## C4H5N3O2 (space group P1), -1.5% uniaxial deformation along [100]
HSE06+D3 results
largest N–ligand distance in the first coordination shell: 1.450 Å

## In2Ga2Sb3As (space group R3m)
DFT-r2SCAN results
volume: 30.5 A^3/atom

## Mn2MoN (space group R-3m)
DFT-PBEsol results
remark: not the ground state
volume: 10.7 A^3/atom

## SrAg2S2 (space group I4_1/amd)
SevenNet-0 (machine-learned potential) results
Voigt–Reuss–Hill shear modulus: 13.67 GPa
isotropic Young's modulus in the Voigt–Reuss–Hill (VRH) scheme: 36.43 GPa
C11: 50.73 GPa
C12: 16.58 GPa
C13: 31.10 GPa
C33: 91.71 GPa

## HfZrTaS6 (space group Cm)
optB88-vdW results
theoretical band gap: 0.00 eV

## CdSnTe2 (space group P4/mmm)
LAK results
volume: 32.3 A^3/atom

## Mn4WIn3 (space group P4/mmm)
DFT-r2SCAN results
magnetization M: 1.47 Bohr magnetons per atom

## Mg2LaSi2 (space group P4/mmm)
DFT-HSE06 results
average DOS within approximately ±0.2 eV of the Fermi level: 0.244 states/eV per atom

## C3H6N10O3 (space group P1), at 2 gigapascals
HSE06+D3(BJ) results
theoretical minimum direct band gap: 2.530 eV
hole conductivity effective mass (directional harmonic mean): 1.681 m₀

## Fe8Co4SiGe3 (space group P-43m)
DFT-PBEsol results
magnetization M: 1.24 Bohr magnetons per atom

## BaSrGeAs2 (space group P2_1), (001) biaxial strain, ε_∥ = +1.5%, ε_⊥ = 0
DFT-PBEsol results
theoretical minimum direct band gap: 0.766 eV

## tetragonal SrZrO3 (space group I4/mcm), at 6 GPa
DFT (LDA) results
theoretical minimum direct band gap: 3.771 eV

## LaRh2Si2 (space group I4/mmm)
DFT-HSE06 results
volume: 17.4 A^3/atom

## Na5InF8 (space group R-3m)
DFT-HSE06 results
theoretical minimum direct band gap: 6.708 eV

## Sr2OTe (space group P4/nmm), at 4 gigapascals
MS2 results
strong optical absorption onset E_onset at 10 μm⁻¹: 3.299 eV
589 nm reflectivity: 17.96 %
index of refraction at 589 nm: 2.471
extinction coefficient at 589 nm: 0.002
index of refraction at 193 nm: 1.983
extinction coefficient at 193 nm: 1.710

## Cu3Ag (space group Pmmn)
r2SCAN+SOC results
remark: doubtful: it includes the strain energy of another functional's geometry
formation energy from the elements: 0.10 eV atom⁻¹

## rock-salt YN, (110) biaxial strain, ε_∥ = +1.6%, ε_⊥ = 0
DFT (LDA) results
frequency of the lowest Γ-point optical mode (negative values denote imaginary frequencies): 143.8 1/cm

## SrFe2Ga5 (space group Immm)
DFT-PBEsol results
remark: without LO-TO splitting
ω_max(Γ): 324 1/cm

## Mg4Pb (space group P-3m1)
MACE-MPA-0 (machine-learned potential) results
frequency of the lowest Γ-point optical mode (negative values denote imaginary frequencies): 37.47 1/cm

## Mg2Ga2Te2Se3 (space group P-3m1)
SevenNet-l3i5+D3(BJ) (machine-learned potential) results
frequency of the lowest Γ-point optical mode (negative values denote imaginary frequencies): 18.01 1/cm

## TiSnSSe3 (space group Cm), +1% equibiaxial strain in (100)
r2SCAN+D3(BJ) results
largest Ti–ligand distance in the first coordination shell: 2.630 Å
ε_⊥ (normal to the (100) plane): -1.656 %

## Sc4Sb2PSe (space group P4/mmm), on the lattice of Sc4As2PSe
DFT-r2SCAN results
average nearest-neighbor distance: 2.713 Å
average of the 6 shortest interatomic distances from the Sb site: 2.713 Å

## Zr2RuPt3Si4 (space group P-4m2)
PET-OMAD-S (machine-learned potential) results
bulk modulus: 185 GPa

## Ta3CrAl2C2 (space group P3m1), +3% biaxial strain in the (0001) plane, other dimensions held
DFT (LDA) results
average DOS within approximately ±0.2 eV of the Fermi level: 0.476 states/eV per atom
strain energy per atom: 33.11 meV/atom
mean biaxial stress (tension positive): 12.35 GPa

## AuBiTe (space group C2/c)
DFT-HSE06 results
formation energy from the elements: -0.14 eV atom⁻¹

## ordered AlP0.5As0.5 (space group Pmn2_1)
DFT-PBEsol results
volume: 21.6 A^3/atom

## wurtzite ZnO (space group P63mc), -1.2% biaxial strain in the (10-10) plane
DFT-r2SCAN results
hole conductivity effective mass (directional harmonic mean): 0.577 m₀
strain energy per atom: 1.836 meV/atom
mean biaxial stress (tension positive): -2.278 GPa
expt.: unstrained ZnO (wurtzite, P63mc): hole mass 0.59 m_e (single value)

## MnCu3Te4 (space group P-43m)
PET-OMat-S (machine-learned potential) results
remark: without LO-TO splitting
ω_max(Γ): 218 1/cm

## Pb3Cd2Te5 (space group R-3m)
PET-OMat-S (machine-learned potential) results
C44: 19.20 GPa
Poisson's ratio (Voigt–Reuss–Hill average): 0.325
longitudinal wave speed c_L in a polycrystal: 2.806 km s⁻¹
polycrystalline shear wave velocity: 1.430 km s⁻¹
elastic Debye temperature θ_D: 149.1 K

## TaP (space group I4_1md)
DFT-PBEsol results
remark: doubtful: two programs disagree under PBEsol
extinction coefficient at 589 nm: 2.448

## Sc3HfAg4 (space group P4/mmm)
HSE03+SOC results
theoretical band gap: 0.00 eV

## CaFeIrGe2 (space group I-4m2), +1.5% equibiaxial strain in (100)
DFT-PBEsol results
volume: 17.2 A^3/atom